[DD-PBE0 on HSE06 geometries] monoclinic HfO2 [P21/c], Si on Hf's site next to Sn on Hf's site, charge +1, spin 1/2, about C1 symmetry, nucleus: Sn with 6 O at 1.99 to 2.11 Å, part of the defect, 4.86 Å from the atom with the most spin: integrated spin magnetization in the atom's Voronoi volume = 0.000 electrons
[PBEsol on HSE06 geometries] 4H-SiC [P63mc], Re on Si's site, 4H polytype, charge 0, spin 1/2, on the hexagonal site of Si, about Cs symmetry, nucleus: Si with 4 C at 1.88 to 1.89 Å, 3.14 Å from the atom with the most spin, mean of 2 alike (remark: a mean over unlike nuclei or directions): integrated spin magnetization in the atom's Voronoi volume = 0.008 electrons